Computed values

With r²SCAN, we obtain for the (001) surface plane of RhSb₂ (P2₁/c) (film thickness 12.0 Å) an avg. NN distance rNN of 2.582 Å, a slab thickness d between the centres of the outermost atoms of 10.10 Å and a minimum distance between any two atoms of 2.511 Å.

Calculations on the (100) surface plane of YPd₂Si₂ (I4/mmm) (film thickness 12.3 Å) with r²SCAN yield an avg. NN distance rNN of 2.523 Å, a slab thickness d between the centres of the outermost atoms of 10.63 Å and a minimum distance between any two atoms of 2.311 Å.

With PBEsol, we obtain for the (010) surface plane of BaSn₂Te₃ (P-1) (film thickness 20.9 Å) an avg. NN distance rNN of 3.069 Å, a slab thickness d between the centres of the outermost atoms of 19.34 Å and a minimum distance between any two atoms of 2.759 Å.

Calculations on the (010) surface plane of Fe₂P₂O₇ (C2/m) (film thickness 8.0 Å) with r²SCAN yield an avg. NN distance rNN of 1.604 Å, a slab thickness d between the centres of the outermost atoms of 6.734 Å and a minimum distance between any two atoms of 1.501 Å.

With r²SCAN, we obtain for the (010) surface plane of Hf₂MoPtSi₂ (Pmc2₁) (film thickness 15.4 Å) an avg. NN distance rNN of 2.548 Å, a slab thickness d between the centres of the outermost atoms of 14.02 Å and a minimum distance between any two atoms of 2.406 Å.

Calculations on the (010) surface plane of ZrTi₄Mn (C2/m) (film thickness 8.9 Å) with r²SCAN yield an avg. NN distance rNN of 2.484 Å, a slab thickness d between the centres of the outermost atoms of 6.899 Å and a minimum distance between any two atoms of 2.369 Å.

Calculations on the (010) surface plane of RhSn₄ (Ccce) (film thickness 11.5 Å) with r²SCAN yield an avg. NN distance rNN of 2.725 Å, a slab thickness d between the centres of the outermost atoms of 8.883 Å and a minimum distance between any two atoms of 2.681 Å.

Calculations on the (110) surface plane of Sc₅MnCu₄ (P4/mmm) (film thickness 4.5 Å) with r²SCAN yield an avg. NN distance rNN of 2.592 Å, a slab thickness d between the centres of the outermost atoms of 2.475 Å and a minimum distance between any two atoms of 2.574 Å.

With HSE06, we obtain for the (100) surface plane of CoVO₄ (C2/m) (film thickness 16.6 Å) an avg. NN distance rNN of 1.731 Å, a slab thickness d between the centres of the outermost atoms of 17.29 Å and a minimum distance between any two atoms of 1.549 Å.

Calculations on the (10-11) surface plane of Sc₃Zr₂N₄ (R-3m) (film thickness 11.0 Å) with r²SCAN yield an avg. NN distance rNN of 2.153 Å, a slab thickness d between the centres of the outermost atoms of 10.28 Å and a minimum distance between any two atoms of 1.958 Å.

Calculations on the (100) surface plane of Hf₂Mo₃Si₄ (P2₁/c) (film thickness 12.5 Å) with r²SCAN yield an avg. NN distance rNN of 2.516 Å, a slab thickness d between the centres of the outermost atoms of 11.55 Å and a minimum distance between any two atoms of 2.429 Å.

Calculations on the (010) surface plane of MnB₄ (Pnnm) (film thickness 13.3 Å) with PBEsol yield an avg. NN distance rNN of 1.754 Å, a slab thickness d between the centres of the outermost atoms of 12.69 Å and a minimum distance between any two atoms of 1.623 Å.

With HSE06, we obtain for the (100) surface plane of BiPO₄ (Cmcm) (film thickness 7.0 Å) an avg. NN distance rNN of 1.621 Å, a slab thickness d between the centres of the outermost atoms of 4.721 Å and a minimum distance between any two atoms of 1.514 Å.

With r²SCAN, we obtain for the (100) surface of Ba4As2O (I4mm) (10.1 Å film) an avg. NN distance rNN of 2.857 Å, a slab thickness d between the centres of the outermost atoms of 9.038 Å and a minimum distance between any two atoms of 2.591 Å.

With r²SCAN, we obtain for the (001) surface plane of FeCo₆Ni₂ (Immm) (film thickness 10.5 Å) an avg. NN distance rNN of 2.434 Å, a slab thickness d between the centres of the outermost atoms of 9.011 Å and a minimum distance between any two atoms of 2.426 Å.

Calculations on the (110) surface plane of Mg₅Rh₄Pt (P4/mmm) (film thickness 6.6 Å) with r²SCAN yield an avg. NN distance rNN of 2.638 Å, a slab thickness d between the centres of the outermost atoms of 4.598 Å and a minimum distance between any two atoms of 2.590 Å.